| compound | case | functional | remark | result |
|---|---|---|---|---|
| Ir_6 on α-cristobalite SiO2(101) with 4.9 F/nm² | lowest form found, unreacted with the surface | r2SCAN+rVV10 | this method missed its lab check; rests on an intact structure that is metastable against reacting with the surface | formation energy per atom with respect to bulk metal 3.46 eV; E_bind per atom, free-atom reference (positive = stable) 4.11 eV; ΔE of fission into supported clusters of size 4 and 2 5.13 eV; ΔE of fission into supported clusters of size 3 and 3 5.76 eV |
| gas-phase reaction Ru(EtCp)Me(CO)2 + H2 → RuHMe(CO)2 + EtCpH | - | transition-state theory on r2SCAN-D4//PBE0-D3(BJ) | not checked against measurements; the saddle lies below the separated products; oxidative addition wasn't searched | decadic logarithm of the rate per molecule (s⁻¹) at T = 200 °C with 100 Pa of the co-reactant -18.3; decadic logarithm of the rate per molecule (s⁻¹) at T = 300 °C with 100 Pa of the co-reactant -14.4; decadic logarithm of the rate per molecule (s⁻¹) at T = 400 °C with 100 Pa of the co-reactant -11.6 |